First-principles data

Crystal & Space group & Case & Method & Remark & Top optical phonon [cm-1] \\
\hline
Ga3AlPAs3 & Pmm2, orthorhombic & +1.5% biaxial strain in the (001) plane, other dimensions held & r2SCAN & without LO-TO splitting & 400 \\
TiGe & Pnma, orthorhombic & on the lattice of ZrGe & PBEsol & without LO-TO splitting & 227 \\
NbRh7 & Fm-3m, cubic & - & PBEsol & without LO-TO splitting & 252 \\
In2GaAsSb2 & P3m1 & - & r2SCAN & without LO-TO splitting & 220 \\
Li2H4O2BrI & Pmm2 & +0.5% uniaxial strain along [001] & PBEsol & without LO-TO splitting & 3363 \\
InAl3P4 & Pmm2, orthorhombic & - & r2SCAN & without LO-TO splitting & 443 \\
MoRhNi & P63/mmc, hexagonal & - & PBEsol & without LO-TO splitting & 250 \\
RbAgGaF6 & C2 & - & PBEsol & without LO-TO splitting & 523 \\
TaNbPd2 & P4/mmm, tetragonal & - & MACE-MPA-0 (machine-learned potential) & without LO-TO splitting & 196 \\
chalcopyrite magnesium silicon phosphide & - & - & PBEsol & without LO-TO splitting & 480 \\
Ba3Lu4O9 & R3 & +1.5% uniaxial strain along [1-100] & PBEsol & without LO-TO splitting & 665 \\
SrNi4O8 & R-3m & - & r2SCAN & without LO-TO splitting & 640 \\